- cubic tetranickel nitride (P-43m), +2% biaxial strain in the (001) plane: PET-MAD-S 1.6 (machine-learned potential) ΔE vs. the undeformed cell 1.318 meV per atom, average of the two in-plane principal stresses (tension taken as positive) 0.914 GPa